Simulation summary

* HfNbSe2Te2, sheet: PBE theoretical energy gap 0.00 eV